DFT results

Within r²SCAN, ZnTi4N3(001) surface in Cmcm is found to have an E_surf of 1.64 J/m2.
β-Ag2MoO4 was studied in r²SCAN, where its volumetric mass density equals 6.21 g/cm³, its E_compound − E_competing phases equals -25 meV/atom and its cohesion energy equals 4.56 eV atom⁻¹. As measured, it has a density of 6.18 g/cm³ (cubic, 298 K).